According to DFT-r2SCAN, Ni2Co3Te8 (space group P-3m1) has an elastic shear modulus of 35 GPa and an elastic modulus (E) of 89 GPa.
At the DFT-r2SCAN level, a H_i center in MoSiTc2 (space group Fm-3m) shows a binding energy of an extra hydrogen atom to the host lattice of -0.98 eV and a change in cell volume induced by one extra hydrogen atom of 3.1 Å³.
At the DFT-r2SCAN level, a V_Cu^{0} center in Cu2In2Li2NaS10Tl3 (space group C2) (Cu-rich growth conditions) shows an E_f of 1.44 eV.
According to DFT-r2SCAN, BiP7 (space group P213) has a V/N of 29.2 Å³/atom.
According to DFT-r2SCAN, the Ir3Si2 (01-11) surface (space group P-3m1) has a work function φ of 5.09 eV.
At the DFT-r2SCAN level, Li2S8TiZn5 (space group P-4) shows a magnetization M of 0.00 μ_B/atom.
According to DFT-r2SCAN, InPt6 (space group P63/m) has a mass density of 19.14 g/cm^3, a cohesive energy of the solid of 5.39 eV per atom and a density of states at the Fermi energy of 1.248 per eV per atom.
At the DFT-r2SCAN level, Al3PtTa2 (space group P63/mmc) shows a majority-minus-minority spin polarisation of the current of 0.00 %, a lowest intraband plasma frequency over all polarization directions of 2.51 eV, a maximum plasma frequency over all directions of 3.90 eV, a ρλ of 25.5 10⁻¹⁶ Ω m², a ρλ along the best axis of 16.1 10⁻¹⁶ Ω m² and a resistivity × electron MFP, worst axis of 36.0 10⁻¹⁶ Ω m².